First-principles data

Al<sub>7</sub>Ni in I4/mmm, no. 139, biaxially strained by +3.6% in the (001) plane by MEAM (force field) → energy relative to the unstrained cell 14.80 meV/atom, mean in-plane stress, positive in tension 4.203 GPa
ordered In<sub>0.25</sub>Al<sub>0.75</sub>Sb in Pmm2, no. 25, biaxially strained by -2.25% in the (100) plane by PBE+D3(BJ) → energy relative to the unstrained cell 10.16 meV/atom, mean in-plane stress, positive in tension -2.377 GPa